{"compound": "wurtzite gallium nitride", "system": "rhodium interstitial, charge 0, spin 1/2, about C1 symmetry, nucleus: Ga with 4 N at 1.91 to 2.04 Å and 1 Rh at 2.50 Å, 2.5 Å from the atom with the most spin", "method": "PBEsol on HSE06 geometries", "remark": "the isotropic part lacks core polarization", "isotropic hf interaction constant a of ⁶⁹Ga [MHz]": -26.7, "⁶⁹Ga anisotropic hyperfine parameter b (A∥ = a + 2b) [MHz]": 3.68}